Calculated properties

Crystal & Space group & Method & Remark & E$_f$ [eV/atom] & observed \\
\hline
KBaI3 & P4/mbm & PBEsol & doubtful: it includes the strain energy of another functional's geometry & -1.75 & - \\
NiCu$_2$Zn & P4/mmm, no. 123 & optB86b-vdW & - & -0.13 & - \\
Na$_2$CdF$_2$Cl$_2$ & P4/mmm, no. 123 & PET-MAD-S 1.6+D3(BJ) (machine-learned potential) & - & -2.15 & - \\
PdPtSe$_2$ & R3m, no. 160 & PET-OMAD-S (machine-learned potential) & doubtful: it includes the strain energy of another functional's geometry & -0.24 & - \\
MgHgZn2O4 & P3m1 & MACE-MPA-0 (machine-learned potential) & - & -1.52 & - \\
Sr$_3$Nb$_2$S$_7$ & C2/m, no. 12 & PET-OMat-S (machine-learned potential) & - & -1.44 & - \\
TiSn$_3$Se$_8$ & C2/m, no. 12 & r2SCAN+D3(BJ) & - & -0.62 & - \\
FeRu & Pm$\bar{3}$m, no. 221 & PW91 & - & 0.19 & - \\
Mn$_3$Co$_3$Sn$_2$ & P$\bar{4}$m2, no. 115 & revTPSS & doubtful: it includes the strain energy of another functional's geometry & 0.00 & - \\
ordered ScGa$_{0.5}$Al$_{0.5}$O$_3$ & Cm, no. 8 & PBE & - & -2.92 & - \\
Ga$_2$Se$_3$ & R$\bar{3}$c, no. 167 & SevenNet-l3i5 (machine-learned potential) & - & -0.37 & Ga2Se3 (phase not stated): formation enthalpy -406 kJ/mol (298 K, emf cell) \\
ordered ZnS$_{0.5}$Se$_{0.5}$ & R3m, no. 160 & PBE+D3 & doubtful: it includes the strain energy of another functional's geometry & -0.78 & - \\
NaFe4As12 & Im-3 & PBE & - & -0.22 & - \\
Ti$_2$SiPb & P$\bar{6}$m2, no. 187 & PBEsol & - & -0.21 & - \\
YScTaNbO$_8$ & P2, no. 3 & r²SCAN & - & -3.49 & - \\
Be$_3$Sn & P$\bar{6}$m2, no. 187 & PBEsol & - & 0.73 & - \\